crystal & symmetry & theory & remark & result \\
\hline
Pt2GeBi3 & Pm, monoclinic & r²SCAN+rVV10 & - & n(Bi 6s) per atom summed over filled states 1.8; barycentre of the filled part of the Bi 6s band referenced to the Fermi energy -11.15 eV; n(Bi 6p) per atom summed over filled states 3.1; barycentre of the filled part of the Bi 6p band referenced to the Fermi energy -3.23 eV \\
Fr2Cu3FeF12 & C2/m, monoclinic & r²SCAN+U & - & formation energy -2.33 eV/atom \\
PdTi4S8 & R-3m & DFT-r2SCAN & - & R(450 nm) 38 %; R(550 nm) 38 %; R(633 nm) 34 %; R(650 nm) 35 % \\
double perovskite NaLaFeWO6 & - & r²SCAN+U & - & elastic stiffness C46 0.4 GPa \\
C7H7ClCoN2O4 & C2/c, monoclinic & r²SCAN+rVV10 & - & magnetization M 0.14 μ_B/atom \\
Cs2Li2ZnF6 & R-3m, rhombohedral & DFT-HSE06 & - & calculated bandgap 7.84 eV \\
C18H14BrNO & P21, monoclinic & r²SCAN+rVV10 & - & a-axis electron effective mass 0.72 m0; m_e* along b 11 m0 \\
Li4UPu3Se8 & R-3m, rhombohedral & DFT-r2SCAN & - & shortest Li–Se bond length 2.88 Å; shortest Pu–Se bond length 2.92 Å; shortest U–Se bond length 2.92 Å \\
YbFeTeO6 & P-31c, trigonal & DFT-HSE06 & - & calculated minimum direct energy gap 3.93 eV \\
HgNF & P21/c, monoclinic & r²SCAN+rVV10 & - & hole DOS mass m_dh 4.1 m0; effective density of states in the valence band at 300 K 2.1e+20 per cm³; ΔE(VB1–VB2) 0.00 eV \\
manganese tetrafluoride (MnF4) & P42/mnm, tetragonal & r²SCAN+U+rVV10 & - & E above hull 36 meV atom⁻¹; crystallographic density D_x 3.73 g/cm³ \\
CdGaSbSe & R3m & r²SCAN+rVV10 shifted to the HSE06 gap & - & refractive index at 589 nm (E ⊥ c) 3.44; refractive index n in the crystallographic c direction at λ = 589 nm 3.42 \\
Li4Ni3Fe(PO4)4 & Pm, monoclinic & r²SCAN+U & - & formation energy -2.29 eV/atom \\
Y3MgPt12 & P4/mmm & DFT-r2SCAN & - & Fermi-level DOS projected onto Y 4d orbitals (per eV per Y atom) 0.28; Fermi-level DOS projected onto Pt 5d orbitals (per eV per Pt atom) 0.82 \\
Sr2SnAs2 & P4/mbm, tetragonal & r²SCAN+rVV10 & - & n(Sn 5s) per atom summed over filled states 1.8; barycentre of the filled part of the Sn 5s band referenced to the Fermi energy -7.00 eV; n(Sn 5p) per atom summed over filled states 2.9; barycentre of the filled part of the Sn 5p band referenced to the Fermi energy -2.53 eV; n(As 4s) per atom summed over filled states 1.8; barycentre of the filled part of the As 4s band referenced to the Fermi energy -11.10 eV \\
BaPd2Si4 & I4/mmm, tetragonal & DFT-r2SCAN & - & shortest Pd–Si bond length 2.37 Å; shortest Ba–Si bond length 3.47 Å \\
NiSe2 & P-3m1 & r²SCAN+rVV10 & - & shortest Ni–Se bond length 2.38 Å \\
Cs2Cu3FeF12 & C2/m, monoclinic & r²SCAN+U & - & saturation magnetic polarisation J_s 0.13 T; spin polarization of the density of states at the Fermi level 81 % \\
Y4MgPd5 & P4/mmm & DFT-r2SCAN & - & calculated bandgap 0.00 eV \\
La2Au2In & P4/mbm, tetragonal & DFT-r2SCAN & - & elastic stiffness C11 94.6 GPa; elastic stiffness C12 56.9 GPa; elastic stiffness C13 63.5 GPa; elastic stiffness C33 96.3 GPa; elastic stiffness C44 32.7 GPa; elastic stiffness C66 31.1 GPa \\
K4SmNp3O12 & P-1, triclinic & r²SCAN+U & - & n(Np 5f) per atom summed over filled states 3.6; occupied Np 5f band centre relative to the VBM -2.07 eV; n(O 2p) per atom summed over filled states 4.7; occupied O 2p band centre relative to the VBM -2.84 eV \\
Fe5Co & P4/mmm, tetragonal & r²SCAN + spin-orbit coupling & - & anisotropy constant K -0.15 MJ/m³; anisotropy energy E_ani -0.011 meV per magnetic atom; magnetization due to electron spin 2.52 T \\
(H6IO6)(HSO4) & P-1, triclinic & r²SCAN+rVV10 & - & n(H 1s) per atom summed over filled states 0.3; occupied H 1s band centre relative to the VBM -6.77 eV; n(S 3p) per atom summed over filled states 1.3; occupied S 3p band centre relative to the VBM -6.09 eV; n(I 5p) per atom summed over filled states 1.6; occupied I 5p band centre relative to the VBM -7.02 eV \\
CaPdGa3 & Cmcm & DFT-r2SCAN & - & calculated bandgap 0.00 eV \\
Mg7Cu2Ga2 & C2/m, monoclinic & DFT-r2SCAN & - & formation energy -0.07 eV/atom \\
Mg5Zn4Sn & P4/mmm, tetragonal & DFT-r2SCAN & - & mean Mg Bader volume 6.7 Å³; mean Zn Bader volume 29.1 Å³; mean Sn Bader volume 36.5 Å³ \\
Cu3Ag2Al2 & C2/m, monoclinic & DFT-r2SCAN & - & unscreened free-electron (Drude) plasma energy 7.39 eV; lowest of the three principal unscreened plasma energies 7.15 eV; ħω of the lowest plasmon 13.33 eV; Q_LSP (−ε′/ε″) at 633 nm 0.73; solar absorptance at zero transmittance 27 %; visible transmittance T_vis at a film thickness of 10 nm 34 % \\
Fe3Co & Immm, orthorhombic & DFT-r2SCAN & - & logarithmic volume derivative of the magnetic moment 0.47; hydrostatic bulk modulus 190 GPa \\
C5H11CuN3O3 & P-1, triclinic & r²SCAN+rVV10 & - & E above hull 234 meV atom⁻¹; E_coh 4.29 eV/atom; crystallographic density D_x 1.95 g/cm³ \\
Ra2PrNbO6 & C2/m, monoclinic & DFT-r2SCAN & 4f levels left out & E above hull 0.0 meV atom⁻¹; crystallographic density D_x 7.81 g/cm³; SOC-corrected formation energy -3.200 eV/atom \\
Sc3InB4 & Pmmm, orthorhombic & DFT-r2SCAN & - & unscreened free-electron (Drude) plasma energy 4.05 eV; lowest of the three principal unscreened plasma energies 3.44 eV; ħω of the lowest plasmon 17.84 eV; solar absorptance at zero transmittance 51 %; visible transmittance T_vis at a film thickness of 10 nm 32 %; spectral width of the indefinite-permittivity range 0.00 eV \\
PaPtBe & P63/mmc & DFT-r2SCAN & - & intraband plasma frequency 3.50 eV; rms electron group velocity at E_F 3.34 ×10⁵ m/s; ρ_0λ product 14.2 ×10⁻¹⁶ Ω m²; smallest principal plasma frequency 2.34 eV; maximum Drude plasma frequency 5.08 eV; resistivity–mean free path product along the best axis 7.01 ×10⁻¹⁶ Ω m² \\